[r²SCAN] BaSr2CdO4 [Cmcm]: mean Bader charge (Ba) = 1.53 e, mean Bader charge (Sr) = 1.54 e, mean Bader charge (Cd) = 1.05 e, mean Bader charge (O) = -1.42 e
[r²SCAN] K2HfTeO6 [Fm-3m]: mean Bader charge (K) = 0.83 e, mean Bader charge (Hf) = 2.75 e, mean Bader charge (Te) = 3.52 e, mean Bader charge (O) = -1.32 e
[r²SCAN] Ca2FeIr4Si3 [P-4m2]: mean Bader charge (Ca) = 1.43 e, mean Bader charge (Fe) = 0.58 e, mean Bader charge (Ir) = -1.70 e, mean Bader charge (Si) = 1.12 e
[r²SCAN] ordered LiTaIrGa0.5Al0.5 [P-4m2]: mean Bader charge (Li) = 0.83 e, mean Bader charge (Ta) = 1.23 e, mean Bader charge (Ir) = -2.97 e, mean Bader charge (Ga) = 0.05 e, mean Bader charge (Al) = 1.76 e
[r²SCAN] intermetallic V4Ga3 [I4/mmm]: mean Bader charge (V) = 0.42 e, mean Bader charge (Ga) = -0.56 e
[r²SCAN] intermetallic YAu4Zn3 [R-3m]: mean Bader charge (Y) = 1.87 e, mean Bader charge (Au) = -0.86 e, mean Bader charge (Zn) = 0.52 e
[r²SCAN] U2W3Si4 (uranium tungsten silicide) [P21/c]: mean Bader charge (U) = 1.24 e, mean Bader charge (W) = 0.20 e, mean Bader charge (Si) = -0.77 e
[r²SCAN] ordered Hf2.5Zr2.5Sn3 [Amm2]: mean Bader charge (Hf) = 0.96 e, mean Bader charge (Zr) = 1.10 e, mean Bader charge (Sn) = -1.72 e
[r²SCAN] Ag4Au2Bi3 [C2/m]: mean Bader charge (Ag) = 0.00 e, mean Bader charge (Au) = -0.55 e, mean Bader charge (Bi) = 0.36 e
[r²SCAN] intermetallic Mg16PtZn12 [Cm]: mean Bader charge (Mg) = 1.44 e, mean Bader charge (Pt) = -3.12 e, mean Bader charge (Zn) = -1.66 e
[r²SCAN] intermetallic SrMg4Au5 [P4/mmm]: mean Bader charge (Sr) = 1.32 e, mean Bader charge (Mg) = 1.61 e, mean Bader charge (Au) = -1.56 e
[r2SCAN+rVV10] K3Al2P3 (potassium aluminum phosphide) [P21/m]: mean Bader charge (K) = 0.77 e, mean Bader charge (Al) = 2.14 e, mean Bader charge (P) = -2.20 e
[r²SCAN] AlGe (aluminum germanide) [Cmc21]: mean Bader charge (Al) = 1.73 e, mean Bader charge (Ge) = -1.73 e
[r2SCAN+rVV10] C10H22Cl2CuN2 [C2]: mean Bader charge (N) = -1.06 e, mean Bader charge (H) = 0.04 e, mean Bader charge (Cu) = 0.95 e, mean Bader charge (C) = 0.17 e, mean Bader charge (Cl) = -0.66 e
[r²SCAN] Nb3S4 (niobium sulfide) [C2/m]: mean Bader charge (Nb) = 1.47 e, mean Bader charge (S) = -1.10 e
[r²SCAN] ordered ScPtGa0.5Al1.5 [Cm]: mean Bader charge (Sc) = 1.60 e, mean Bader charge (Pt) = -3.45 e, mean Bader charge (Ga) = -0.32 e, mean Bader charge (Al) = 1.34 e
[r²SCAN] MoIrP (molybdenum iridium phosphide) [Pnma]: mean Bader charge (Mo) = 0.89 e, mean Bader charge (Ir) = -0.62 e, mean Bader charge (P) = -0.27 e
[r²SCAN] intermetallic Sc3Zr2 [C2/c]: mean Bader charge (Sc) = 1.00 e, mean Bader charge (Zr) = -1.51 e
[r2SCAN+U] Cs2BaPu3O12 (cesium barium plutonium oxide) [P-1]: mean Bader charge (Cs) = 0.91 e, mean Bader charge (Ba) = 1.65 e, mean Bader charge (Pu) = 2.76 e, mean Bader charge (O) = -0.98 e
[r²SCAN] K2SrCeF8 (potassium strontium cerium fluoride) [I-4m2]: mean Bader charge (K) = 0.90 e, mean Bader charge (Sr) = 1.74 e, mean Bader charge (Ce) = 2.66 e, mean Bader charge (F) = -0.77 e
[r²SCAN] intermetallic ScAu2Zn3 [P6/mmm]: mean Bader charge (Sc) = 1.63 e, mean Bader charge (Au) = -1.02 e, mean Bader charge (Zn) = 0.13 e
[r²SCAN] NbCoP [Pnma]: mean Bader charge (Nb) = 1.24 e, mean Bader charge (Co) = -0.09 e, mean Bader charge (P) = -1.15 e
[r²SCAN] Sr2Pd3As5 (strontium palladium arsenide) [Ibam]: mean Bader charge (Sr) = 1.44 e, mean Bader charge (Pd) = -0.35 e, mean Bader charge (As) = -0.37 e
[r2SCAN+rVV10] intermetallic PdAuBi4 [I4/mcm]: mean Bader charge (Pd) = -0.41 e, mean Bader charge (Au) = -0.58 e, mean Bader charge (Bi) = 0.25 e
[r²SCAN] intermetallic La2CuGa [Pmmn]: mean Bader charge (La) = 1.12 e, mean Bader charge (Cu) = -0.97 e, mean Bader charge (Ga) = -1.27 e
[r²SCAN] intermetallic La3Cu2Ga4 [Cm]: mean Bader charge (La) = 1.37 e, mean Bader charge (Cu) = -0.66 e, mean Bader charge (Ga) = -0.70 e
[r²SCAN] Rb2VO2F3 [Pnma]: mean Bader charge (Rb) = 0.91 e, mean Bader charge (V) = 2.34 e, mean Bader charge (O) = -0.92 e, mean Bader charge (F) = -0.77 e
[r2SCAN+rVV10] BaLa3Se4 (barium lanthanum selenide) [P63/mmc]: mean Bader charge (Ba) = 1.29 e, mean Bader charge (La) = 1.57 e, mean Bader charge (Se) = -1.50 e
[r2SCAN+rVV10] ordered Cs0.6Na0.4I0.6Cl0.4 [I4/mmm]: mean Bader charge (Cs) = 0.82 e, mean Bader charge (Na) = 0.87 e, mean Bader charge (I) = -0.81 e, mean Bader charge (Cl) = -0.89 e
[r2SCAN+rVV10] Sr3SiH2 [Cmcm]: mean Bader charge (Sr) = 1.35 e, mean Bader charge (Si) = -2.50 e, mean Bader charge (H) = -0.77 e
[r2SCAN+rVV10] Rb3SrCe2S6 (rubidium strontium cerium sulfide) [C2/m]: mean Bader charge (Rb) = 0.80 e, mean Bader charge (Sr) = 1.52 e, mean Bader charge (Ce) = 1.96 e, mean Bader charge (S) = -1.31 e
[r²SCAN] intermetallic Fe2CoRh [P4/mmm]: mean Bader charge (Fe) = 0.48 e, mean Bader charge (Co) = -0.13 e, mean Bader charge (Rh) = -0.83 e